Computed values

Crystal; Case; Method; Remark; Result
dissociation step *SiCl(CH3)2 → *SiClCH3 + *CH3 on the (0001) facet of Ru; -; harmonic transition-state theory on r²SCAN+rVV10//rev-vdW-DF2; the same calculation in rev-vdW-DF2 missed its lab check on barriers; "log10 kf(200 °C) in s⁻¹ 10.3; log10 kf(300 °C) in s⁻¹ 10.6; log10 kf(400 °C) in s⁻¹ 10.8; common logarithm of the rate constant of the back reaction in s⁻¹ per site, at 300 °C and unit coverages 5.2"
reaction Ir(chd)* → Ir(cyclo[CH2CHCHCHCHCH])* + H* on Ir(111); chd: 1,3-cyclohexadiene; harmonic transition-state theory on RPBE//rev-vdW-DF2; -; "log10 kf(200 °C) in s⁻¹ 4.9; log10 kf(300 °C) in s⁻¹ 6.2; log10 kf(400 °C) in s⁻¹ 7.2; common logarithm of the rate constant of the back reaction in s⁻¹ per site, at 300 °C and unit coverages 5.6"
B–H bond cleavage in adsorbed BH on Mo(111), leaving B* and H*; -; harmonic transition-state theory on RPBE//rev-vdW-DF2; -; "log10 kf(200 °C) in s⁻¹ 7.6; log10 kf(300 °C) in s⁻¹ 8.5; log10 kf(400 °C) in s⁻¹ 9.0; common logarithm of the rate constant of the back reaction in s⁻¹ per site, at 300 °C and unit coverages 8.4"
the reaction SiI2CH3* → CH3* + SiI2* on Cu(111); -; harmonic transition-state theory on rev-vdW-DF2; "this method missed its lab check on barriers; the barrier may be too low, as DFT didn't follow the whole path"; "log10 kf(200 °C) in s⁻¹ -1.8; log10 kf(300 °C) in s⁻¹ 0.7; log10 kf(400 °C) in s⁻¹ 2.5; common logarithm of the rate constant of the back reaction in s⁻¹ per site, at 300 °C and unit coverages 1.8"
CH2N* → HCN* + H* on N/Ti-terminated TiN(100); -; harmonic transition-state theory on r²SCAN+rVV10//rev-vdW-DF2; the same calculation in rev-vdW-DF2 missed its lab check on barriers; "log10 kf(200 °C) in s⁻¹ 4.1; log10 kf(300 °C) in s⁻¹ 5.7; log10 kf(400 °C) in s⁻¹ 6.7; common logarithm of the rate constant of the back reaction in s⁻¹ per site, at 300 °C and unit coverages 12.6"
NO* ⟶ N* + O* dissociation on the Si-terminated (111) facet of TiSi2 (C54 phase); -; harmonic transition-state theory on r²SCAN+rVV10//rev-vdW-DF2; the same calculation in rev-vdW-DF2 missed its lab check on barriers; "log10 kf(200 °C) in s⁻¹ 12.3; log10 kf(300 °C) in s⁻¹ 12.4; log10 kf(400 °C) in s⁻¹ 12.5; common logarithm of the rate constant of the back reaction in s⁻¹ per site, at 300 °C and unit coverages -16.4"
the reaction Rh(C2H4)2(acac)* → Rh(C2H4)(acac)* + C2H4* on Rh(111); acac: acetylacetonate; harmonic transition-state theory on r²SCAN+rVV10//rev-vdW-DF2; "the same calculation in rev-vdW-DF2 missed its lab check on barriers; it probably has a faster way to split; DFT didn't follow the whole path; the slab's lower magnetic state isn't used"; "log10 kf(200 °C) in s⁻¹ 8.7; log10 kf(300 °C) in s⁻¹ 9.4; log10 kf(400 °C) in s⁻¹ 10.0; common logarithm of the rate constant of the back reaction in s⁻¹ per site, at 300 °C and unit coverages 6.0; common logarithm of the reaction probability per molecule striking the surface from the gas at 300 °C 0.0"
CoSi2(111) surface reaction CHC(CH)N* → CHCCH* + N* (Si-terminated slab, 16.1 at./nm² of preadsorbed Si); cell cross-section 1.12 nm^2; harmonic transition-state theory on RPBE//rev-vdW-DF2; -; "log10 kf(200 °C) in s⁻¹ 3.2; log10 kf(300 °C) in s⁻¹ 5.0; log10 kf(400 °C) in s⁻¹ 6.3"
IrCl(CO)2* → IrCl(CO)* + CO* on Si-terminated IrSi(011) (b < a < c); -; harmonic transition-state theory on rev-vdW-DF2; this method missed its lab check on barriers; "log10 kf(200 °C) in s⁻¹ 5.7; log10 kf(300 °C) in s⁻¹ 6.8; log10 kf(400 °C) in s⁻¹ 7.6; common logarithm of the rate constant of the back reaction in s⁻¹ per site, at 300 °C and unit coverages 7.7"
Al(CH3)F* -> Al(CH3)* + F* on γ-TiAl(110) with Al termination; -; harmonic transition-state theory on r²SCAN+rVV10//rev-vdW-DF2; "the same calculation in rev-vdW-DF2 missed its lab check on barriers; the slab's lower magnetic state isn't used"; "log10 kf(200 °C) in s⁻¹ 7.5; log10 kf(300 °C) in s⁻¹ 8.5; log10 kf(400 °C) in s⁻¹ 9.2; common logarithm of the rate constant of the back reaction in s⁻¹ per site, at 300 °C and unit coverages 11.2"
PH3(ads) → PH2(ads) + H(ads) on Si-terminated PtSi(011) (axes b < a < c); -; harmonic transition-state theory on optB88-vdW//rev-vdW-DF2; the same calculation in rev-vdW-DF2 missed its lab check on barriers; "log10 kf(200 °C) in s⁻¹ 9.3; log10 kf(300 °C) in s⁻¹ 9.9; log10 kf(400 °C) in s⁻¹ 10.3; common logarithm of the rate constant of the back reaction in s⁻¹ per site, at 300 °C and unit coverages 1.4; common logarithm of the reaction probability per molecule striking the surface from the gas at 300 °C -0.2"
the reaction Ti(C6H6)* → Ti* + C6H6* on Al-terminated Al3Ti(110); -; harmonic transition-state theory on rev-vdW-DF2; "this method missed its lab check on barriers; the saddle has no imaginary mode on a rigid slab"; "log10 kf(200 °C) in s⁻¹ -10.9; log10 kf(300 °C) in s⁻¹ -6.6; log10 kf(400 °C) in s⁻¹ -3.5; common logarithm of the rate constant of the back reaction in s⁻¹ per site, at 300 °C and unit coverages 8.6"